Ta2Co6C (Fm-3m) | DFT (r2SCAN) | shear modulus G 109 GPa | modulus of elasticity 285 GPa
monoclinic In4SnTe7 (Pc), start: r²SCAN, carriers: electrons | G₀W₀@r²SCAN | me* (G0W0, lightest direction) 0.23 mₑ | me* (G0W0, heaviest direction) 1.10 mₑ | assured electron density-of-states effective mass (G0W0) 0.36 mₑ | electron Fermi-surface complexity factor from one-shot GW 1.4 | assured electron Fermi-surface complexity factor Nv*K* at the G₀W₀ level 1.3
orthorhombic Zn2BeO3 (Imm2), temperature: 300 | Boltzmann equation in PBEsol | average lattice thermal conductivity at 300 K from the Boltzmann transport equation (PBEsol) 22.40 W/(m·K) | phonon thermal conductivity κph in the direction where it is lowest, from the Boltzmann equation with the PBEsol functional at 300 K 21.13 W/(m·K) | lattice thermal conductivity anisotropy κ_max/κ_min at 300 K (PBEsol, BTE) 1.16 | average fractional linewidth Γ/ω at T = 300 K from the phonon BTE with PBEsol force constants 0.98 % | fraction of lattice thermal conductivity due to wave-like tunneling at 300 K from the Boltzmann transport equation with PBEsol 0.82 %
monoclinic AgZnInSe3 (Cm) | hybrid DFT (HSE06) | volume per atom 26.5 Å3/atom
ScNiIrSi3 (I4/mmm) | DFT (r2SCAN) | magnetic moment per atom 0.00 μB per atom
monoclinic Ba3Ge2N2 (P2_1/m), (20-1) slab | DFT (r2SCAN) | workfunction 2.48 eV
rhombohedral KSmS2 (R-3m) | hybrid DFT (HSE06) (remark: 4f levels left out) | calculated energy band gap 3.19 eV
monoclinic Zn3SeS2 (Cc) | DFT (r2SCAN) | r2SCAN-BTE phonon thermal conductivity at 300 K, maximised over all directions 19.39 W/(m·K)